Within LDA, wurtzite-type AlN with zinc substituted on 16.7% and tantalum on 8.33% of the cation sites (0 GPa, Al36Zn8Ta4N48 quasirandom supercell, single configuration) is found to have a longitudinal acoustic velocity along c (open circuit) of 8.57 km/s. Within GGA-PBEsol, wurtzite GaN doped with 16.7% Gd on the cation sites ((0001) film, in-plane biaxial strain 0%, a single quasi-random Ga40Gd8N48 configuration) (remark: not checked against measurements) is found to have a longitudinal acoustic velocity along c (open circuit) of 6.55 km/s. Within HSE, wurtzite-type AlN with strontium substituted on 4.17% and zirconium on 4.17% of the cation sites (0 GPa, Al44Sr2Zr2N48 quasirandom supercell, single configuration) is found to have a longitudinal acoustic velocity along c (open circuit) of 10.05 km/s. wurtzite ZnS with Mg on 8.33% of the cation sites (stress-free, one quasi-random Zn44Mg4S48 cell) was studied in LDA (remark: not checked against measurements), where its longitudinal acoustic velocity along c (open circuit) equals 6.13 km/s. Within r2SCAN+rVV10, wurtzite GaN with Sc on 4.17% of the cation sites (stress-free, one quasi-random Ga46Sc2N48 cell) (remark: not checked against measurements) is found to have a longitudinal acoustic velocity along c (open circuit) of 8.03 km/s. Within GGA-PBEsol, wurtzite GaN doped with 41.7% Er on the cation sites (0 GPa, Ga28Er20N48 quasirandom supercell, single configuration) (remark: not checked against measurements) is found to have a longitudinal acoustic velocity along c (open circuit) of 5.25 km/s. wurtzite Al0.67Sc0.33N doped with 16.7% La on the cation sites ((0001) film, in-plane biaxial strain -2%, a single quasi-random Al24Sc16La8N48 configuration) was studied in r2SCAN+rVV10 (remark: not checked against measurements), where its longitudinal acoustic velocity along c (open circuit) equals 7.51 km/s. Within LDA, wurtzite AlN doped with 4.17% Dy on the cation sites (0 GPa, Al46Dy2N48 quasirandom supercell, single configuration) is found to have a longitudinal acoustic velocity along c (open circuit) of 10.09 km/s.